DFT results

Hf2AcN3 (P-3m1); r2SCAN; density: 12.37 g/cm^3; energy relative to competing phases: 28 meV/atom; cohesive energy per atom: 6.79 eV per atom; Fermi-level density of states: 0.21 per eV per atom
Zr5Cs2N6 (P-3); r2SCAN+rVV10; density: 3.58 g/cm^3; energy relative to competing phases: 25 meV/atom; cohesive energy per atom: 6.25 eV per atom; Fermi-level density of states: 0.32 per eV per atom
YLa7O12 (P3m1); HSE06; density: 6.51 g/cm^3; energy relative to competing phases: 36 meV/atom
ZrAs2 (I4/mcm); r2SCAN; density: 6.73 g/cm^3; energy relative to competing phases: 30 meV/atom; cohesive energy per atom: 4.74 eV per atom; Fermi-level density of states: 0.15 per eV per atom
Ge3Si2 (P41212); r2SCAN+rVV10; density: 4.17 g/cm^3; energy relative to competing phases: 44 meV/atom; cohesive energy per atom: 4.32 eV per atom
InBiSe3 (P321); r2SCAN+rVV10; density: 6.57 g/cm^3; energy relative to competing phases: 18 meV/atom; cohesive energy per atom: 3.20 eV per atom
Mg2RaAs2 (P-3m1); r2SCAN; density: 5.01 g/cm^3; energy relative to competing phases: -106 meV/atom; cohesive energy per atom: 3.21 eV per atom
Y4Pb3F18 (P-421c); r2SCAN; density: 6.41 g/cm^3; energy relative to competing phases: 83 meV/atom; cohesive energy per atom: 5.36 eV per atom
MoBiTlO5 (P-1); r2SCAN; density: 6.46 g/cm^3; energy relative to competing phases: 33 meV/atom; cohesive energy per atom: 4.71 eV per atom
TiSiAs (P4/nmm); r2SCAN; density: 5.32 g/cm^3; energy relative to competing phases: 50 meV/atom; cohesive energy per atom: 4.73 eV per atom; Fermi-level density of states: 0.35 per eV per atom
Au3Ti3C2 (P63/mmc); r2SCAN; density: 11.25 g/cm^3; energy relative to competing phases: -7 meV/atom; cohesive energy per atom: 5.63 eV per atom; Fermi-level density of states: 0.34 per eV per atom
rock-salt HfC (Fm-3m); r2SCAN; density: 12.66 g/cm^3; energy relative to competing phases: -79 meV/atom; cohesive energy per atom: 8.07 eV per atom; Fermi-level density of states: 0.12 per eV per atom [observed: density 12.3 g/cm³ (rocksalt, 298 K), cohesive energy 1510 kJ/mol (B1)]
Ge5As2Te8 (P-3m1); r2SCAN+D4; density: 6.30 g/cm^3; energy relative to competing phases: 46 meV/atom [observed: density 6.31 g/cm³ (trigonal, X-ray density)]
tetragonal Ba2YCu3O6 (P4/mmm); r2SCAN+U; density: 6.12 g/cm^3; energy relative to competing phases: -10 meV/atom [observed: density 6.19 g/cm³ (tetragonal oxygen-defect perovskite, single crystal, X-ray density from cell, single-crystal X-ray diffraction)]
Hg2V9B16 (R-3m), spin-restricted; r2SCAN; density: 7.10 g/cm^3; cohesive energy per atom: 5.94 eV per atom; Fermi-level density of states: 0.443 per eV per atom
In5Te4Se4 (P2/m); r2SCAN+rVV10; density: 5.75 g/cm^3; energy relative to competing phases: 76 meV/atom; cohesive energy per atom: 3.08 eV per atom; Fermi-level density of states: 0.29 per eV per atom
WInO4F (C2/c); r2SCAN; density: 5.55 g/cm^3; energy relative to competing phases: 23 meV/atom; cohesive energy per atom: 5.52 eV per atom
CsSbS6 (Pmn21); r2SCAN+rVV10; density: 3.08 g/cm^3; energy relative to competing phases: 77 meV/atom; cohesive energy per atom: 3.14 eV per atom
Sc4Ba3O9 (R-3); r2SCAN; density: 5.30 g/cm^3; energy relative to competing phases: -15 meV/atom; cohesive energy per atom: 6.51 eV per atom
TaLiO2 (P63/mmc); r2SCAN; density: 9.63 g/cm^3; energy relative to competing phases: -28 meV/atom; cohesive energy per atom: 6.39 eV per atom
half-Heusler NiScSb (F-43m); r2SCAN+rVV10; density: 6.74 g/cm^3; energy relative to competing phases: -239 meV/atom; cohesive energy per atom: 4.97 eV per atom
HfSr2Te4 (Pbam); r2SCAN+rVV10; density: 5.92 g/cm^3; cohesive energy per atom: 4.44 eV per atom
NbCr2O3 (P4/mmm); r2SCAN; density: 6.19 g/cm^3; energy relative to competing phases: 209 meV/atom; cohesive energy per atom: 5.54 eV per atom; Fermi-level density of states: 0.31 per eV per atom
Ni6IrZn3Ga2 (P1); r2SCAN; density: 10.26 g/cm^3; energy relative to competing phases: 28 meV/atom; cohesive energy per atom: 4.04 eV per atom; Fermi-level density of states: 0.44 per eV per atom
SnMgLa2O6 (P21/c); r2SCAN+rVV10; density: 6.68 g/cm^3; energy relative to competing phases: -22 meV/atom; cohesive energy per atom: 6.23 eV per atom
CsAlW2O8 (R-3m); r2SCAN; density: 4.58 g/cm^3; energy relative to competing phases: 63 meV/atom; cohesive energy per atom: 6.10 eV per atom
ThCuNS (R-3m); r2SCAN; density: 8.21 g/cm^3; energy relative to competing phases: 38 meV/atom; cohesive energy per atom: 5.89 eV per atom
Co7Hf4Si4 (P-43m); r2SCAN; density: 10.21 g/cm^3; energy relative to competing phases: 91 meV/atom; cohesive energy per atom: 5.73 eV per atom; Fermi-level density of states: 0.35 per eV per atom
Sn2PtSr3O9 (P21/c); r2SCAN; density: 7.16 g/cm^3; energy relative to competing phases: 22 meV/atom; cohesive energy per atom: 5.08 eV per atom
TaOI3 (P21/m); r2SCAN+rVV10; density: 5.60 g/cm^3; energy relative to competing phases: 51 meV/atom; cohesive energy per atom: 4.32 eV per atom
HgIn2SiSe4S2 (P-4); r2SCAN+rVV10; density: 5.24 g/cm^3; energy relative to competing phases: 85 meV/atom; cohesive energy per atom: 3.32 eV per atom
Pd2Te3Se (P63mc); r2SCAN; density: 7.74 g/cm^3; energy relative to competing phases: 27 meV/atom; cohesive energy per atom: 3.23 eV per atom; Fermi-level density of states: 0.42 per eV per atom